DFT results

* F-terminated amorphous Al$_2$O$_3$ (7.2 F nm⁻²), surface Al atom (bonded to F and 3 O; 1.6 Å below the adsorbate-free surface's top heavy atom) beside intact adsorbed H2S, at a coverage of 0.90/nm²: r2SCAN+rVV10 (remark: one small patch, and a learned potential made the glass; the surface is metastable, as it has a lower form; a bond of the surface opens) bond length d(Al-F) 1.65 Å, minimum bond distance r$_{min}$(Al–O) 1.76 Å, Al-O bond length (max) 1.85 Å